formula & case & method & remark & IR intensity per cell from the dynamic dipole normal to the surface [km/mol] \\
\hline
dimerized Si(100)-(2×1) slab with one Si–NH2 and one Si–H bond per dimer (all Si–NH2 on the same side of the row) & band of the wag of NH2 bonded to Si (2 modes per cell) at the reacting site after the step N-H* + HfCl4 → N-HfCl3* + HCl, lateral cell size 1.2 nm² & rev-vdW-DF2 & not checked against measurements; the product may have lower forms & 38 \\